Calculated properties

- orthorhombic Mo1 O4 Ra2 (Pnma, #62): r²SCAN maximum atomic magnetic moment μ_max 0.75 μ_B, net magnetization 0.00 T, energetic preference for ferromagnetism over the lowest-lying alternative ordering -13 meV per magnetic atom
- NiIn2Sb3 (Amm2): r2SCAN+rVV10 formation energy from the elements -0.16 eV atom⁻¹
- Th2IrTe (P63/mmc): r2SCAN+rVV10 density 11.14 g/cc, cohesive energy (E_coh) 6.96 eV atom⁻¹, N(E_F) 0.756 per eV per atom
- monoclinic Hf1 Mn1 Sc2 Se6 (C2/m, #12): r2SCAN+rVV10 density 5.62 g/cc, formation energy ΔE_cp relative to the most competing phases 17 meV per atom, cohesive energy (E_coh) 5.10 eV atom⁻¹